Calculated properties

the gas-phase reaction GeH2Cl2 + H2 → GeH3Cl + HCl was studied in PW6B95-D3(BJ)//ωB97X-D3(BJ) (remark: the same calculation in ωB97M-V missed its lab check on activation energies), where its ΔH‡ (298 K, singlet path, vs. separated reactants) equals 199.9 kJ mol⁻¹.

Within r²SCAN, B at the Ru(0001)/N-terminated wurtzite AlN(000-1) coincidence interface (solute coverage 1 atom per 0.76 nm², 4:3 coincidence cell, 30° rotation, AlN strained 0.5% and 0.5%) (remark: this method missed its lab check; an idealized interface, with no sites tried inside the AlN; includes a transfer of charge that parted faces wouldn't have) is found to have a Rice-Wang change in work of separation per solute atom, solute on the AlN fracture surface (negative if embrittling) of -3.40 eV and a W_sep(segregated) − W_sep(clean) per unit area, solute on the AlN fracture surface of -0.72 J m⁻².

The ligand transfer F* + Si(CH3)3(OCH3) → OCH3* + SiF(CH3)3, which hands OCH3 to a top Al atom (originally bonded to 3 O and 3 F) on fluorinated α-phase Al2O3(0001) with 15.3 F per square nanometre (1.37 nm² surface cell) was studied in r2SCAN+rVV10 (remark: not checked against measurements; a surface atom is also pulled from its site), where its energy change from the separated reactants to the products as adsorbed, desorption not included equals 1.41 eV.

A La dopant on a Ca site in calcium fluoride [Fm-3m] (N↑ − N↓ equivalent to 0 μB at q = -1 and 1 μB at q = -2) was studied in r²SCAN (remark: one charge would lose its carrier to a band; such barriers missed their lab check, and real ones can be far lower), where its electron capture barrier E_b (classical, CCD, initial charge state q = -1) equals 0.35 eV and its Marcus barrier for electron capture in charge state -1 equals 0.35 eV.

Within harmonic transition-state theory on optB88-vdW//rev-vdW-DF2, the reaction SiH3N(CH3)2* → N(CH3)2* + SiH3* on Si-terminated CoSi2(111) precovered with 3.6 CO per nm² (1.12 nm² cell) (remark: the same calculation in rev-vdW-DF2 missed its lab check on clean surfaces' barriers; a lower path may have been missed; may be too fast, as any rise to the separated fragments isn't counted) is found to have a log10 of the rate constant of the forward reaction in s⁻¹ at 200 °C of 4.2, a log10 of the rate constant of the forward reaction in s⁻¹ at 300 °C of 5.6 and a log10 of the rate constant of the forward reaction in s⁻¹ at 400 °C of 6.5.

Within CCSD(T)//ωB97X-D3(BJ), the gas-phase dissociative ionization e⁻ + ScH(iPr)2 → Sc(iPr)2 + H⁺ + 2 e⁻ (remark: not checked against measurements) is found to have a thermochemical reaction threshold ΔE(0 K) of 16.91 eV.

Within LAK on r2SCAN geometries, an O atom (bonded to 2 In and 2 Ga at 1.83 to 2.37 Å) in amorphous In-Ga oxide (In:Ga = 3:1) (defect-free, quenched sample 5) (remark: such values missed their lab check; a learned potential made the glass; the sign means little, as η is near 1) is found to have a ¹⁷O QCC (C_Q) of -2.76 MHz.

Within HSE06 on r2SCAN geometries, F_C at the Si core of the vacancy-type Frank partial in silicon carbide [P6_3mc] (4H, 1/4[0001] Burgers vector, ⟨11-20⟩ line, (0001) fault, lowest core configuration found, one defect per 12.3 Å of dislocation line) (remark: the same calculation in r2SCAN missed its lab check in Si) is found to have a defect–dislocation interaction energy at E_F = E_g/2 above the VBM, attraction counted as positive, charge 0 at the core and +1 in bulk of 2.64 eV, a segregation energy to the dislocation for charge state +1, sign chosen so that positive means attraction of 2.63 eV, a segregation energy to the dislocation for charge state 0, sign chosen so that positive means attraction of 3.95 eV and a segregation energy to the dislocation for charge state -1, sign chosen so that positive means attraction of 4.86 eV.

Within optB88-vdW//rev-vdW-DF2, the reaction Al(N(CH3)2)2* → Al(N(CH3)2)* + N(CH3)2* on Al/Cu-terminated η2-CuAl(001) (axes b < c < a) (remark: this method puts whole depositions too far uphill) is found to have a ΔE_r (each adsorbed species calculated separately) of 0.42 eV.

the reactant complex for gas-phase oxidative addition of HBr to Co(CO)3 to give CoHBr(CO)3 (multiplicity = 2) was studied in r2SCAN-D4//ωB97X-D3(BJ) (remark: not checked against measurements), where its relative enthalpy ΔH at 298 K (isolated reactants taken as zero) equals -38.9 kJ mol⁻¹.

As on Ga's site in zinc-blende GaP [F-43m] (charge -1, spin 1/2, about C3v symmetry, nucleus: P with 4 Ga at 2.36 to 2.37 Å, 3.68 Å from the atom with the most spin, mean of 3 alike) was studied in HSE06 (remark: the isotropic part lacks core polarization), where its eigenvalue of A(³¹P) closest to zero equals 22.7 MHz, its ³¹P principal hyperfine coupling constant (intermediate in magnitude) equals 23.5 MHz and its ³¹P HFC A_zz (principal value of largest magnitude) equals 27.9 MHz.

Within r2SCAN+rVV10//rev-vdW-DF2, the surface reaction CH3OH_ads → CH2OH_ads + H_ads on Mo(110) with 1.7 × 10¹⁴ cm⁻² of preadsorbed C6H6 (surface cell area 1.75 nm²) (remark: the same calculation in rev-vdW-DF2 missed its lab check on clean surfaces' barriers; the clean surface's cell may differ in width) is found to have a transition-state destabilisation relative to the clean surface, both energies referenced to the gas (positive = less stable) of 0.07 eV.

inward migration of O at the NiAl(100) surface with Al termination (1.5 O atoms per nm², from the lowest-energy adsorption site to the lowest-energy subsurface site at depth ≤ 2.15 Å) was studied in rev-vdW-DF2 + harmonic transition-state theory (remark: not checked against measurements; run without spin, though it may be magnetic), where its log₁₀[k(200 °C)/s⁻¹] equals -20.5, its log₁₀[k(300 °C)/s⁻¹] equals -14.7 and its log₁₀[k(400 °C)/s⁻¹] equals -10.6.

the gas-phase protolysis Cu(P(CH3)3)(acac) + N2H4 → Cu(P(CH3)3)(NH2NH) + Hacac (Hacac: acetylacetone (enol), acac: acetylacetonate) was studied in collision-limit rate theory on PBE0-D3(BJ)//ωB97X-D3(BJ) (remark: the same calculation in ωB97M-V missed its lab check on rates; no saddle was found, and the real rate may be far lower), where its base-10 logarithm of an upper limit to the limiting high-pressure rate constant k_∞ in cm³ molecule⁻¹ s⁻¹ at 100 °C equals -23.8, its base-10 logarithm of an upper limit to the limiting high-pressure rate constant k_∞ in cm³ molecule⁻¹ s⁻¹ at 200 °C equals -20.5, its base-10 logarithm of an upper limit to the limiting high-pressure rate constant k_∞ in cm³ molecule⁻¹ s⁻¹ at 300 °C equals -18.3 and its base-10 logarithm of an upper limit to the limiting high-pressure rate constant k_∞ in cm³ molecule⁻¹ s⁻¹ at 400 °C equals -16.7.

Within HSE06, Cr on Zn's site in Zn2SnO4 [P4122] (on the 4a site with 6 O neighbours at a mean 2.13 Å) (remark: this charge state isn't settled) is found to have a nearest-neighbour distance d_NN of Cr (neighbour: O), charge +3 of 1.85 angstrom, a magnitude of the Cr displacement from its lattice site for defect charge +3 of 0.05 angstrom, a nearest-neighbour distance d_NN of Cr (neighbour: O), charge +2 of 1.86 angstrom, a magnitude of the Cr displacement from its lattice site for defect charge +2 of 0.04 angstrom, a nearest-neighbour distance d_NN of Cr (neighbour: O), charge +1 of 1.98 angstrom and a magnitude of the Cr displacement from its lattice site for defect charge +1 of 0.09 angstrom.

Within HSE06 ΔSCF, a Ga atom (bonded to 3 As at 2.40 to 2.42 Å; 2.6 Å from the defect's centre; 1.4 Å into the In0.5Ga0.5As from the interface) at an As dangling bond (backed by two Ga and one In) with added F (charge 0; 0.9 Å into the In0.5Ga0.5As from the interface) in a stack of (110) In0.5Ga0.5As capped with Al2O3 (remark: atoms' shifts narrowly missed their lab check; one small model of the interface; the alloy is an ordered stand-in) is found to have a Ga 2p core-level shift relative to the same atom in the defect-free structure of -0.14 eV.

An O atom (bonded to 3 In and 1 Ga; to 2 In, 1 Ga and 1 Zn without the defect; 2.17 Å from the defect) at an O vacancy holding one H (charge -1; as H on metal; the missing O was bonded to 2 In and 1 Ga; nearest metals Ga at 2.0 Å, In at 2.4 Å, In at 2.4 Å, Zn at 3.1 Å and Ga at 3.1 Å) in amorphous In-Ga-Zn oxide (In:Ga:Zn = 2:1:3) was studied in HSE06 on r2SCAN geometries (remark: such values missed their lab check; a learned potential made the glass; it may ionize in a larger cell; metals trap two of the electrons, and in HSE06 such forms are almost never as stable as charge +1; includes a lasting rearrangement of the glass), where its ¹⁷O QCC (C_Q) equals -2.38 MHz.

cubic (B1) GaN with 18.8% Mg on the cation sublattice and 6.25% compensating vacancies on the N sublattice (no applied stress, one SQS realization with cell contents Ga39Mg9N45) was studied in r2SCAN+rVV10 (remark: the same calculation in HSE06 missed its lab check), where its calculated band gap (counting any defect levels) equals 1.4 eV.

a bilayer of GaSe-type GaInSe2 (Se-Ga-In-Se from the bottom) in AbbA BaaB stacking (stacking notation starts at the bottom, capitals mark anions) was studied in r2SCAN+rVV10 (remark: not checked against measurements), where its VBM relative to the vacuum level above (at 0.18 of the way from Γ to K) equals -6.099 eV, its VBM weight on layer 1 from the bottom equals 33 %, its VBM weight on layer 2 from the bottom equals 67 %, its zone-center conduction-band minimum (CBM) measured from the upper-surface vacuum level equals -4.614 eV, its layer 1 contribution to the CBM (layers counted from the bottom) equals 71 % and its layer 2 contribution to the CBM (layers counted from the bottom) equals 29 %.

interfacial diffusion of W along the Ti-terminated Ir(111)–TiN(111) coincidence boundary (16:13 lattice match, 13.9° rotation, strains of 0.8% and 0.8% in TiN) was studied in RPBE (remark: the same calculation in r2SCAN missed its lab check; an idealized interface; metastable, as the host can rebuild around the defect), where its E_m of the W–vacancy complex on Ir sites, ∥ [-101] equals 2.95 eV and its E_m of the W–vacancy complex on Ir sites, ∥ [1-21] equals 2.95 eV.

An O atom (bonded to 1 Ga and 2 Zn; 1.65 Å from the defect) at interstitial H (charge -1; as a hydroxyl; nearest metals Zn at 2.3 Å, Zn at 2.4 Å, Zn at 2.5 Å, Ga at 2.5 Å and Zn at 2.7 Å) in amorphous Ga-Zn oxide (Ga:Zn = 1:5) was studied in r²SCAN (remark: not checked against measurements; a learned potential made the glass; metals trap two of the electrons, and in HSE06 such forms are almost never as stable as charge +1; includes a lasting rearrangement of the glass; without the cell's charged background, about 0.2 eV higher per unit of positive charge; with the core hole its sign may differ), where its initial-state contribution to the O 1s binding energy shift from the average over O atoms in the defect-free film equals 0.00 eV and its O 1s binding energy shift without final-state effects, relative to the same atom in the absence of the defect equals 0.52 eV.

An O atom (bonded to 3 In and 1 Ga; 2.38 Å from the defect) at an O vacancy holding two H (charge +2; as one H on metal and a hydroxyl; the missing O was bonded to 2 In and 1 Ga; nearest metals Ga at 1.8 Å, In at 2.0 Å, In at 2.3 Å, In at 3.2 Å and In at 3.5 Å) in amorphous In-Ga-Zn-O (In:Ga:Zn = 10:1:1) was studied in HSE06 on r2SCAN geometries (remark: such values missed their lab check; a learned potential made the glass; the sign means little, as η is near 1), where its ¹⁷O QCC (C_Q) equals 2.98 MHz.

Within HSE06 ΔSCF, a Ga atom (bonded to 4 As at 2.46 Å; 2.1 Å into the GaAs from the interface) in a stack of commensurately strained AlAs on (001) GaAs (remark: atoms' shifts narrowly missed their lab check; one small model of the interface) is found to have a ΔE_B(Ga 2p) referenced to the average line position inside the GaAs of 0.05 eV.

A Ga atom (neighbours O at 1.84, 1.89, 1.92 and 2.01 Å; H at 1.71 Å; nearest metal Ga at 2.90 Å; 1.71 Å from the defect) at interstitial H (charge -1; as H on metal; nearest metals Ga at 1.7 Å, Ga at 2.0 Å, In at 3.1 Å, In at 3.1 Å and In at 3.3 Å) in indium gallium oxide (amorphous, 1 In per 1 Ga) was studied in r²SCAN (remark: not checked against measurements; a learned potential made the glass; usually not the lowest form at this charge; without the cell's charged background, about 0.2 eV higher per unit of positive charge; with the core hole its sign may differ), where its initial-state contribution to the Ga 1s binding energy shift from the average over Ga atoms in the defect-free film equals -0.20 eV and its Ga 1s binding energy shift without final-state effects, relative to the same atom in the absence of the defect equals -0.38 eV.

the reaction Ru(C2H5)Cp(CO)2* → RuCp(CO)2* + C2H5* on Ru(10-15) precovered with 8.9 O per nm² (surface cell area 1.69 nm²) was studied in harmonic transition-state theory on rev-vdW-DF2 (remark: this method missed its lab check on clean surfaces' barriers; the layer rearranges into a higher form than its reference, and a lower one may exist; the layer has a lower arrangement that the search missed; the program warned about an electronic state; the search may have missed a lower arrangement of the layer; may be too fast, as any rise to the separated fragments isn't counted), where its log10 of the rate constant of the forward reaction in s⁻¹ at 200 °C equals 2.5, its log10 of the rate constant of the forward reaction in s⁻¹ at 300 °C equals 4.6 and its log10 of the rate constant of the forward reaction in s⁻¹ at 400 °C equals 6.0.

The complex formed by an As dopant on a N site and a Ge dopant on a Ga site in gallium nitride (net charge +1 e) was studied in r²SCAN (remark: such values missed their lab check), where its initial-state E_B(defective) − E_B(pristine) for N 1s, averaged over 3 atoms 2.4 Å from the defect center equals 0.94 eV.

The complex formed by a N dopant on an As site and a Si dopant on a Ga site in gallium arsenide (charge 0, spin 1/2, about Cs symmetry, nucleus: N with 1 Si at 1.83 Å and 3 Ga at 2.14 to 2.16 Å, part of the defect, 1.83 Å from the atom with the most spin) was studied in HSE06 (remark: this charge is never the stable one; probably depends on the cell's size), where its isotropic part of the nitrogen-14 hyperfine tensor equals 174 MHz, its dipolar hyperfine coupling T of ¹⁴N (A∥ = A_iso + 2T) equals 0.43 MHz, its ¹⁴N nuclear quadrupole coupling constant equals 0.51 MHz, its asymmetry parameter of the electric-field-gradient (EFG) tensor equals 0.38, its local spin population from Voronoi analysis equals 0.065 electrons and its PAW-sphere s spin population of the atom equals 0.052 electrons.

The etch step (*O)2Si(OH)2 + H2O(g) + H2O(g) → (*O)Si(OH)3 + *OH + H2O(g) (H2O breaking the Si-O back bond, with a second H2O as the proton's relay; once the site has reacted with 1 H2O) on amorphous SiO2 with a surface concentration of 1.4 free –OH sites/nm² (Si site with initial Si-O bond lengths of 1.61, 1.63, 1.63 and 1.64 Å, cleavage of the 1.61 Å bond, 1.45 nm² surface cell) was studied in HSE06-D3(BJ)//r2SCAN+rVV10 (remark: not checked against measurements; one patch of a glass that a learned potential made; one site of one small amorphous model; the surface is metastable, as it has a lower form), where its co-adsorption energy of the two reactant molecules (negative if bound) equals -2.16 eV, its relative energy of the separated products (separated reactants = 0) equals -0.40 eV, its E(separated products) − E(separated reactants) at the best site found equals -0.67 eV and its energy of reaction from infinitely separated reactants to surface-bound products prior to desorption equals -0.81 eV.

Br in place of one Ti atom 4.2 Å below the TiN(100) surface was studied in RPBE on rescaled rev-vdW-DF2 geometries (remark: the same calculation in rev-vdW-DF2 missed its lab check on pure metals), where its reaction energy for substituting Br for Ti, consuming HBr(g) and yielding ½ H2(g) and Ti(s) equals 9.98 eV.

Within RPBE on r2SCAN geometries, vacancy-assisted Cd migration in niobium trialuminide [I4/mmm] (replacing aluminum, with an aluminum-site vacancy as its partner) (remark: not checked against measurements; activation energies built on it missed their lab check) is found to have an in-plane migration barrier, (001) plane of 0.86 eV, an upper bound on the barrier to 3D long-range migration, E_m of 1.28 eV and an E_saddle,max (solute hops) − E_min (solute–vacancy pair) of 0.86 eV.

An In atom (bonded to 6 O; 2.81 Å from the defect) at interstitial H (charge -1; as a hydroxyl; nearest metals In at 2.3 Å, Zn at 2.3 Å, Zn at 2.6 Å, In at 2.7 Å and In at 2.8 Å) in amorphous In-Ga-Zn-O (In:Ga:Zn = 3:1:1) was studied in HSE06 on r2SCAN geometries (remark: such values missed their lab check, which had only other elements; a learned potential made the glass; it may ionize in a larger cell; metals trap two of the electrons, and in HSE06 such forms are almost never as stable as charge +1), where its indium-115 quadrupolar coupling C_Q equals 173 MHz.

Within r²SCAN, an O antisite on the N site in disilicon dinitride oxide [Cmc2_1] (M_tot = 1 μ_B at q = 0, M_tot = 0 μ_B at q = -1, metastable state at q = -1) (remark: one charge is never the lowest (negative U); such barriers missed their lab check, and real ones can be far lower) is found to have an electron capture barrier E_b (classical, CCD, initial charge state q = 0) of 0.02 eV, a Marcus barrier for electron capture in charge state 0 of 0.02 eV, a classical thermal barrier for hole capture from the 1D configuration-coordinate model, starting charge state -1 of 1.43 eV and a Marcus barrier for hole capture in charge state -1 of 1.03 eV.